{"formula": "TaC", "sg": "Fm-3m, no. 225", "case": "B_{i} diffusion", "xc": "PBEsol on rescaled r2SCAN geometries", "remark": "not checked against measurements", "3D migration energy barrier Em without zero-point correction [eV]": 1.53, "ZPE-corrected 3D migration barrier (ZPE from r2SCAN) [eV]": 1.52}
{"formula": "W", "sg": "Im-3m, no. 229", "case": "F_{i} diffusion", "xc": "r2SCAN+rVV10 on rescaled r2SCAN geometries", "remark": "not checked against measurements", "3D migration energy barrier Em without zero-point correction [eV]": 0.35, "ZPE-corrected 3D migration barrier (ZPE from r2SCAN) [eV]": 0.32}
{"formula": "TiSi2", "sg": "Fddd, no. 70", "case": "O_{i} diffusion", "xc": "r2SCAN+rVV10 on rescaled r2SCAN geometries", "remark": "not checked against measurements; reaching this path from the most stable site may cost more", "3D migration energy barrier Em without zero-point correction [eV]": 0.58, "ZPE-corrected 3D migration barrier (ZPE from r2SCAN) [eV]": 0.55}
{"formula": "RhSi", "sg": "Pnma, no. 62", "case": "O_{i} diffusion", "xc": "r2SCAN+rVV10 on rescaled r2SCAN geometries", "remark": "not checked against measurements", "3D migration energy barrier Em without zero-point correction [eV]": 1.46, "ZPE-corrected 3D migration barrier (ZPE from r2SCAN) [eV]": 1.43}
{"formula": "HfN", "sg": "Fm-3m, no. 225", "case": "O_{i} diffusion", "xc": "PBEsol on rescaled r2SCAN geometries", "remark": "not checked against measurements", "3D migration energy barrier Em without zero-point correction [eV]": 2.48, "ZPE-corrected 3D migration barrier (ZPE from r2SCAN) [eV]": 2.43}
{"formula": "CoAl", "sg": "Pm-3m, no. 221", "case": "Cl_{i} diffusion", "xc": "PBEsol on rescaled r2SCAN geometries", "remark": "not checked against measurements; run without spin, though r2SCAN would give the crystal moments; the small cell strains the interstitial, raising its energy; the small cell strains the saddle, raising its energy", "3D migration energy barrier Em without zero-point correction [eV]": 0.31, "ZPE-corrected 3D migration barrier (ZPE from r2SCAN) [eV]": 0.29}
{"formula": "Ru", "sg": "P63/mmc, no. 194", "case": "O_{i} diffusion", "xc": "PBEsol on rescaled r2SCAN geometries", "remark": "the same calculation in r2SCAN missed its lab check on diffusivities; reaching this path from the most stable site may cost more", "3D migration energy barrier Em without zero-point correction [eV]": 1.40, "ZPE-corrected 3D migration barrier (ZPE from r2SCAN) [eV]": 1.36}
{"formula": "Pt", "sg": "Fm-3m", "case": "F migration by the interstitial mechanism", "xc": "RPBE on rescaled r2SCAN geometries", "remark": "not checked against measurements; run without spin, though r2SCAN would give the crystal moments", "3D migration energy barrier Em without zero-point correction [eV]": 0.62, "ZPE-corrected 3D migration barrier (ZPE from r2SCAN) [eV]": 0.62}
{"formula": "NiSi", "sg": "Pnma, no. 62", "case": "P_{i} diffusion, at the energy minimum P displaces one Ni atom and sits on its lattice site", "xc": "r²SCAN", "remark": "not checked against measurements; reaching this path from the most stable site may cost more", "3D migration energy barrier Em without zero-point correction [eV]": 1.87, "3D migration energy barrier Em with zero-point correction [eV]": 1.85}
{"formula": "Cu", "sg": "Fm-3m, no. 225", "case": "B_{i} diffusion", "xc": "RPBE on rescaled r2SCAN geometries", "remark": "the same calculation in r2SCAN missed its lab check on diffusivities", "3D migration energy barrier Em without zero-point correction [eV]": 0.85, "ZPE-corrected 3D migration barrier (ZPE from r2SCAN) [eV]": 0.82}
{"formula": "Ir", "sg": "Fm-3m, no. 225", "case": "C_{i} diffusion", "xc": "PBEsol on rescaled r2SCAN geometries", "remark": "the same calculation in r2SCAN missed its lab check on diffusivities", "3D migration energy barrier Em without zero-point correction [eV]": 1.69, "ZPE-corrected 3D migration barrier (ZPE from r2SCAN) [eV]": 1.68}
{"formula": "TiN", "sg": "Fm-3m", "case": "B migration by the interstitial mechanism", "xc": "PBEsol on rescaled r2SCAN geometries", "remark": "not checked against measurements", "3D migration energy barrier Em without zero-point correction [eV]": 1.29, "ZPE-corrected 3D migration barrier (ZPE from r2SCAN) [eV]": 1.30}
{"formula": "Ti2N", "sg": "P42/mnm, no. 136", "case": "H_{i} diffusion", "xc": "RPBE on rescaled r2SCAN geometries", "remark": "not checked against measurements", "3D migration energy barrier Em without zero-point correction [eV]": 0.88, "ZPE-corrected 3D migration barrier (ZPE from r2SCAN) [eV]": 0.90}